DFT results

r2SCAN meta-GGA predicts that YZrO2N [Pna21] has a volume of 13 Å³ per atom. r2SCAN meta-GGA gives the (191) face of Pt<sub>5</sub>NiCo<sub>3</sub> [Cmcm, orthorhombic] a work function of 5.1 eV. r²SCAN+rVV10 gives GeW<sub>2</sub>S<sub>6</sub> [C2/m, monoclinic] a volume of 19 Å³ per atom. r2SCAN meta-GGA predicts that Hf<sub>6</sub>Ge [P1, triclinic] has a formation energy of -0.3 eV per atom. r2SCAN meta-GGA gives the (110) face of potassium ferrite [I-42d, tetragonal] an ionization potential of 4.1 eV. r²SCAN+rVV10 gives Sn<sub>2</sub>HgCu<sub>2</sub>O<sub>4</sub> [P2<sub>1</sub>/c, monoclinic] a formation energy of -1.2 eV per atom. r2SCAN meta-GGA gives Mo<sub>3</sub>CaP [R-3m, rhombohedral] a volume of 19 Å³ per atom. r2SCAN meta-GGA predicts that Ir<sub>2</sub>Ag<sub>2</sub>O<sub>5</sub> [P2<sub>1</sub>/c, monoclinic] has a net magnetic moment of 0.0 μB per atom. r2SCAN meta-GGA predicts that Pd<sub>3</sub>Mn<sub>2</sub>Li [Pmma, orthorhombic] has a density of 8.41 g/cm³, an energy above competing phases of 1 meV/atom, a cohesive energy of 3.89 eV/atom and a states at Fermi level of 0.25 per eV per atom. r²SCAN+DMFT at 600 K with a fixed double counting predicts that Al<sub>2</sub>CuFe [P4/mmm, tetragonal] (double counting: fixed, kelvin: 600) has a magnetic ions' share of the states at the poorer edge of the gap by DMFT, taken as 0 if there is no gap or a wide band sets it of 0.00 %. UppASD on a fit to orders in HSE06 predicts that Fe<sub>4</sub>Cu<sub>3</sub>SmO<sub>12</sub> [Im-3, cubic] has a Néel temperature that the spin dynamics takes of 651 K, a frequency of the highest magnons at 300 K of 14.6 THz and a width of the highest magnons' line at 300 K of 1.3 THz. G0W0 from r²SCAN, with r²SCAN's spin-orbit correction predicts that SnAlGaMgAs<sub>4</sub> [I-4, tetragonal] (light: sun, lifetime: 1, gap: G0W0, bands: semilocal) has a theoretical band gap in the cell of 1.67 eV.